## C12H17NOZn [#2]
r2SCAN+rVV10 results
formation energy per atom: -0.1 eV atom⁻¹